DFT results

| Formula | Space group | System | Functional | Remark | Result |
|---|---|---|---|---|---|
| zirconium(III) nitride | #225 | under a constant hydrostatic pressure of 8 GPa, in tension along [100], other stresses relaxed, stress and strain counted from the hydrostatic state | r2SCAN | - | frequency of the softest non-translational phonon mode in a small supercell under 7.5% tensile strain (negative values denote imaginary modes) 2.53 THz |
| SrF2 | Fm-3m | fluorite-type structure, in tension along [100], other stresses relaxed | r2SCAN | - | frequency of the softest non-translational phonon mode in a small supercell under 10% tensile strain (negative values denote imaginary modes) 2.61 THz; frequency of the softest non-translational phonon mode in a small supercell under 15% tensile strain (negative values denote imaginary modes) 0.98 THz |
| platinum dialuminide | #225 | fluorite-type structure, in tension along [221], other stresses relaxed | r2SCAN | past the first instability in r2SCAN | frequency of the softest non-translational phonon mode in a small supercell under 12.5% tensile strain (negative values denote imaginary modes) -0.75 THz; frequency of the softest non-translational phonon mode in a small supercell under 15% tensile strain (negative values denote imaginary modes) -1.46 THz; frequency of the softest non-translational phonon mode in a small supercell under 17.5% tensile strain (negative values denote imaginary modes) -1.86 THz; frequency of the softest non-translational phonon mode in a small supercell under 25% tensile strain (negative values denote imaginary modes) -3.03 THz |
| AlP | F-43m | in tension along [100], other stresses relaxed | r2SCAN | - | frequency of the softest non-translational phonon mode in a small supercell under 20% tensile strain (negative values denote imaginary modes) 3.25 THz; frequency of the softest non-translational phonon mode in a small supercell under 27.5% tensile strain (negative values denote imaginary modes) 2.88 THz; frequency of the softest non-translational phonon mode in a small supercell under 30% tensile strain (negative values denote imaginary modes) 2.10 THz |